When CrFeH$_2$O$_4$ (space group P2$_1$, #4) is calculated with r2SCAN+U, the ΔE$_f$ is -1.7 eV atom⁻¹.
When B2 CoTi (space group Pm$\bar{3}$m, #221) is calculated with r2SCAN, the ρ is 6.65 g/cm³, the formation energy with respect to competing phases is -78 meV/atom, the cohesive energy is 5.11 eV atom⁻¹ and the density of states at the Fermi level is 0.58 per eV per atom.
When intermetallic LaMnGa (space group P$\bar{6}$2m, #189) is calculated with r2SCAN, the mean atomic volume is 24 Å^3/atom.
When Cs2MnBrCl4 (space group P4/mmm) is calculated with r2SCAN+U+rVV10, the largest site-resolved magnetic moment is 3.75 Bohr magnetons, the magnetic polarization J is 0.00 T and the E(lowest non-FM order) − E(FM) is -60 meV per magnetic atom.